DFT results

Compound & Space group & System & Functional & Remark & Result \\
\hline
tetragonal PrRhGe3 (praseodymium rhodium germanide) & I4mm, no. 107 & (001) slab, Rh termination above 2 Ge & r2SCAN meta-GGA & - & workfunction 4.6 eV \\
Cu2ZnSi0.75Ge0.25Te4 & I-42m, no. 121 & random alloy & r2SCAN+rVV10 & - & mixing energy 0.2 meV/atom; Ω (regular solution model) 0.011 eV per shared site; mass density 5.85 g/cc; V/V_Vegard − 1 0.0 % \\
cubic diamond (C) & - & Ge_C–Mg_C complex & r2SCAN meta-GGA & - & ε(1+/0) − E_v 0.20 eV; ε(0/1-) − E_v 3.88 eV; ε(1-/2-) − E_v 4.37 eV \\
cubic PdH (palladium hydride) & Fm-3m, no. 225 & (100) slab, PdH termination above PdH & r2SCAN meta-GGA & - & outward relaxation of surface Pd atoms relative to the slab center -0.06 angstrom; outward relaxation of surface H atoms relative to the slab center 0.04 angstrom \\
DyRbS2 & R-3m & Dy-site Fe & r2SCAN+rVV10 with HSE06 band edges & 4f levels left out & ε(2+/1+) − E_v 0.15 eV; E_c − ε(2+/1+) 3.04 eV; ε(1+/0) − E_v 0.37 eV; E_c − ε(1+/0) 2.82 eV; ε(0/1-) − E_v 1.84 eV; E_c − ε(0/1-) 1.36 eV \\
rhombohedral Al4B6O15 & R3, no. 146 & H_i center, growth conditions most conducive to defect formation & r2SCAN with HSE06 band edges & - & energy of formation for net charge +1 with the electron chemical potential at the VBM -2.02 eV; energy of formation for net charge -1 with the electron chemical potential at the VBM 5.83 eV \\
orthorhombic Ba-Bi compound Ba2Bi3 & Immm, no. 71 & (011) slab, Bi termination above Ba & r2SCAN+rVV10 & - & outward relaxation of surface Bi atoms relative to the slab center 0.06 angstrom \\
orthorhombic KCuZrS3 (potassium copper zirconium sulfide) & Cmcm, no. 63 & vanadium incorporated on the Zr sublattice & r2SCAN with HSE06 band edges & - & ε(1+/0) − E_v 0.12 eV; E_c − ε(1+/0) 1.37 eV; ε(0/1-) − E_v 0.60 eV; E_c − ε(0/1-) 0.88 eV; ε(1-/2-) − E_v 1.21 eV; E_c − ε(1-/2-) 0.28 eV \\
monoclinic BiS2 (bismuth sulfide) & P21, no. 4 & (100) slab, Bi termination above S, from the bulk band edges & r2SCAN+rVV10 & - & electron affinity 4.1 eV \\
ScB12 & Fm-3m & - & r2SCAN meta-GGA & - & first-neighbor distance r(B–B) 1.69 angstrom; d_NN(Sc–B) 2.75 angstrom \\
β-Si3N4 & - & Ge_Si–Hf_Si complex & HSE06 hybrid DFT & - & association energy (Fermi level at the valence band maximum, > 0 is attractive) -0.06 eV; association energy (Fermi level in the middle of the gap, > 0 is attractive) -0.06 eV; association energy (neutral defects, > 0 is attractive) -0.06 eV \\
orthorhombic C10H8N6Se2Zn & Cmce, no. 64 & (130) slab, H termination above HSe, C2H (out of C4H2N), N, C, C2HN (out of C4H2N), H, N, Zn, N and HSe, from the bulk band edges & r2SCAN+rVV10 & - & electron affinity 3.9 eV \\
monoclinic C12H6KN4O2S & P21/m, no. 11 & (10-1) slab, H termination above H, C, half a plane of H, C, H, C, CH and N, from the bulk band edges & r2SCAN+rVV10 & - & ionization potential 4.0 eV \\
trigonal YF3 (yttrium fluoride) & P-3c1, no. 165 & Ca_Y center & r2SCAN with HSE06 band edges & further charges may be stable & full width at half maximum of the emission band at 300 K for electron capture at charge 0 1.05 eV \\
antifluorite Mg2Sn & Fm-3m & interstitial Li, in the growth that favours it most & r2SCAN with HSE06 band edges & - & formation energy (E_F = E_g/2) 0.13 eV \\
AlN (aluminum nitride) & - & Ca_Al–Si_Al complex & HSE06 hybrid DFT & - & ε(2+/1+) − E_v 0.04 eV; E_c − ε(2+/1+) 5.56 eV; ε(1+/0) − E_v 0.68 eV; E_c − ε(1+/0) 4.91 eV \\